First-principles data

We ran HSE06 on Ta2Nb2V2AsP5 [#8] (remark: doubtful: it includes the strain energy of another functional's geometry) and found that its ΔH_mix relative to Ta2Nb4AsP5 (Cm) and Ta2V4AsP5 (Cm) is 16.97 meV/atom.